Computed values

Task: estimate the r2SCAN result for Mg$_{2}$ZrN$_{2}$ [#164].
Answer: London penetration depth without defects in r2SCAN, with any correction for spin-orbit coupling 57 nm, coherence length without defects in r2SCAN, with any correction for spin-orbit coupling 4945 nm, product of λ and the phonons' mean square energy in r2SCAN, with any correction for spin-orbit coupling 693 meV² and logarithmic mean energy of the phonons that couple in r2SCAN, with any correction for spin-orbit coupling 37.8 meV

Task: estimate the Boltzmann equation in r²SCAN+U result for MgFeVMo3O14 [P21].
Answer: share of the lattice thermal conductivity that is tunnelling between modes at 300 K by the Boltzmann equation in r2SCAN+U 52.94 % and mean width of the phonons, as a share of their frequency, at 300 K by the Boltzmann equation in r2SCAN+U 5.25 %

Q: What does r²SCAN, with independent particles give for Sc$_{2}$Ni$_{2}$Sn [#127]?
A: The film's extinction coefficient k at 193 nm is 2.11 and the film's refractive index n at 193 nm is 1.19.

Task: estimate the r2SCAN result for Ga$_{3}$O$_{3}$(AsO$_{4}$) [#160].
Answer: shear modulus 66 GPa and Young's modulus 175 GPa

Task: estimate the r2SCAN result for Sc$_{5}$CN$_{4}$ [#87].
Answer: product of λ and the phonons' mean square energy in r2SCAN, with any correction for spin-orbit coupling 513 meV² and logarithmic mean energy of the phonons that couple in r2SCAN, with any correction for spin-orbit coupling 43.7 meV

In experiments on CuAlSe2 (I-42d), the refractive index is 2.6 (chalcopyrite).
Q: What does r²SCAN with independent particles and HSE06's gap, at long wavelengths give for chalcopyrite copper aluminum diselenide?
A: The long-wave birefringence by independent particles is 0.018 and the long-wave refractive index by independent particles is 2.50.

Q: What does r²SCAN+rVV10 give for Ti$_{3}$Te$_{2}$ [#139]?
A: The formation energy is -0.6 eV per atom.

Task: estimate the r2SCAN result for NdAg2Si2 [I4/mmm].
Answer: density 7.23 g/cm³, energy above competing phases -27 meV/atom and states at Fermi level 0.22 per eV per atom